## LiNbO3-type zinc metastannate (No. 161)
a thermal average over PBEsol's bands (fitted to HSE06's) results
n-type conductivity effective mass from HSE06 bands: 0.245 m_e